Ge(100)-2×1 surface saturated with H–Ge–Ge–OH dimers, all oriented the same way within a row, Cl atom (no bond to the surface; accepting an H bond from O) of reacted Cl2 (split into Cl (on Ge) and Cl (with no bond to the surface)), coverage 0.78 per nm² by r²SCAN+rVV10 (remark: other products may be lower) => H-to-acceptor distance in the hydrogen bond received from oxygen 2.39 Å, height h above the top non-H atom of the adsorbate-free slab 0.5 Å